Computed values

Within r²SCAN with half a core hole, an O atom (neighbours Zn at 1.95 Å (which has 4 O), Zn at 1.99 Å (4 O), Zn at 1.99 Å (4 O), Zn at 2.05 Å (5 O)) in amorphous ternary oxide containing indium and zinc in a mole ratio of 1 to 5 (quenched structure 5, no defects, broadening of 1 eV, energy axis shifted so the ZnO peak matches experiment) (remark: not checked against measurements; a learned potential made the glass) is found to have an O K-edge absorption cross section at the 1st of 4 peaks of 1.26 Mb, a maximum cross-section σ_max of O K-edge absorption peak 2 of 4 of 0.97 Mb, an O K-edge XANES peak cross-section (peak 3 of 4) of 0.58 Mb and a cross section at the 4th of 4 maxima in the O K-edge XANES of 0.56 Mb.
the gas-phase dissociative ionization e⁻ + SbH(iPr)2 → Sb(iPr)2 + H⁺ + 2 e⁻ was studied in ωB97M-V//ωB97X-D3(BJ) (remark: not checked against measurements), where its thermochemical threshold at 0 K equals 16.28 eV.